Calculated properties

Calculations on diffusion of the Si vacancy along the Σ9 (221)[1-10] symmetric tilt grain boundary in fluorite CoSi2 with GGA-PBEsol (remark: not checked against measurements) yield an energy of the defect at the boundary minus that of the same defect in bulk CoSi2 of -1.46 eV.